Simulation summary

compound, space group, functional, result
Sc5La3O12, Ia-3d, "the study of doping limits (r2SCAN, against HSE06's band edges)", p-type doping limit above the valence-band top 0.92 eV
Ga2SrSeS3, Fddd, "the study of doping limits (r2SCAN, against HSE06's band edges)", p-type doping limit above the valence-band top 0.05 eV; n-type doping limit below the conduction-band bottom 0.65 eV
SnAlGaCdAs4, I-4, "the study of doping limits (r2SCAN, against HSE06's band edges)", p-type doping limit above the valence-band top 0.31 eV; n-type doping limit below the conduction-band bottom -0.32 eV
Ba4GeSe2, I-42d, "the study of doping limits (r2SCAN, against HSE06's band edges)", p-type doping limit above the valence-band top 0.39 eV; n-type doping limit below the conduction-band bottom -0.01 eV
Ta3ZnBa3KN8, P2_1/c, "the study of doping limits (r2SCAN, against HSE06's band edges)", p-type doping limit above the valence-band top 1.62 eV; n-type doping limit below the conduction-band bottom 1.59 eV; lower doping limit 1.59 eV
Sn4Ni8Zr7Sb4, I-4m2, "the study of doping limits (r2SCAN+rVV10, against HSE06's band edges)", p-type doping limit above the valence-band top 0.88 eV; n-type doping limit below the conduction-band bottom -0.57 eV
MgSiP2, Pna21, "the study of doping limits (r2SCAN, against HSE06's band edges)", p-type doping limit above the valence-band top 0.36 eV; n-type doping limit below the conduction-band bottom 0.14 eV; higher doping limit 0.36 eV
GeNb2Te4, P21/c, "the study of doping limits (r2SCAN+rVV10, against HSE06's band edges)", p-type doping limit above the valence-band top -1.12 eV; n-type doping limit below the conduction-band bottom -0.61 eV
Na2ZnGeO4, I-4, "the study of doping limits (r2SCAN, against HSE06's band edges)", p-type doping limit above the valence-band top 1.47 eV; n-type doping limit below the conduction-band bottom -0.09 eV
beta-InSe, P63/mmc, "the study of doping limits (r2SCAN+rVV10, against HSE06's band edges)", p-type doping limit above the valence-band top -0.47 eV; n-type doping limit below the conduction-band bottom -0.83 eV
HgSrS2, R-3m, "the study of doping limits (r2SCAN, against HSE06's band edges)", p-type doping limit above the valence-band top 0.20 eV; n-type doping limit below the conduction-band bottom 0.27 eV; lower doping limit 0.20 eV
InKGe4Se8S2, I-4, "the study of doping limits (r2SCAN+rVV10, against HSE06's band edges)", p-type doping limit above the valence-band top 1.32 eV; n-type doping limit below the conduction-band bottom 1.08 eV; lower doping limit 1.08 eV
Sc2Si2Te3S3, P1, "the study of doping limits (r2SCAN+rVV10, against HSE06's band edges)", p-type doping limit above the valence-band top 0.27 eV; n-type doping limit below the conduction-band bottom -0.32 eV
Si5Se, Cmcm, "the study of doping limits (r2SCAN+rVV10, against HSE06's band edges)", p-type doping limit above the valence-band top -0.96 eV; n-type doping limit below the conduction-band bottom -0.95 eV
IrScLiSb, F-43m, "the study of doping limits (r2SCAN, against HSE06's band edges)", p-type doping limit above the valence-band top -0.60 eV; n-type doping limit below the conduction-band bottom 1.70 eV
Sn2HfPtPb2O12, P2/c, "the study of doping limits (r2SCAN, against HSE06's band edges)", p-type doping limit above the valence-band top 0.10 eV; n-type doping limit below the conduction-band bottom -0.96 eV
GaNaGe2Se6, Cc, "the study of doping limits (r2SCAN+rVV10, against HSE06's band edges)", p-type doping limit above the valence-band top 0.80 eV; n-type doping limit below the conduction-band bottom 0.62 eV; lower doping limit 0.62 eV
GeAs, P6_3/mmc, "the study of doping limits (r2SCAN+rVV10, against HSE06's band edges)", p-type doping limit above the valence-band top -1.00 eV; n-type doping limit below the conduction-band bottom -0.47 eV
W2MgCaN4, P-3m1, "the study of doping limits (r2SCAN+rVV10, against HSE06's band edges)", p-type doping limit above the valence-band top -1.73 eV; n-type doping limit below the conduction-band bottom 1.27 eV
Al2LiSbTe2, I-4m2, "the study of doping limits (r2SCAN+rVV10, against HSE06's band edges)", p-type doping limit above the valence-band top 0.45 eV; n-type doping limit below the conduction-band bottom 0.21 eV; lower doping limit 0.21 eV
CaCuN, P42/mmc, "the study of doping limits (r2SCAN, against HSE06's band edges)", p-type doping limit above the valence-band top -0.49 eV; n-type doping limit below the conduction-band bottom -0.71 eV
ordered Sn0.0625Ge0.25Si0.6875, F-43m, "the study of doping limits (r2SCAN+rVV10, against HSE06's band edges)", p-type doping limit above the valence-band top -1.46 eV; n-type doping limit below the conduction-band bottom -0.78 eV
Ac3CsSbAsTe2, P2/m, "the study of doping limits (r2SCAN+rVV10, against HSE06's band edges)", p-type doping limit above the valence-band top 0.76 eV; n-type doping limit below the conduction-band bottom -0.95 eV
SnAu2MgO4, P2/m, "the study of doping limits (r2SCAN, against HSE06's band edges)", p-type doping limit above the valence-band top -1.34 eV; n-type doping limit below the conduction-band bottom 1.05 eV